DFT results

rhombohedral Co2PbTlBr8 (R-3, rhombohedral) | r2SCAN+U+rVV10 | sizes of spin moments (with spin-orbit coupling, Co) 2.58 μB | net spin moment (with spin-orbit coupling) 6.38 μB per formula unit
orthorhombic InCu5Y12 (Immm, orthorhombic) | r2SCAN | resistivity times mean free path along worst axis 54.0 ×10⁻¹⁶ Ω m²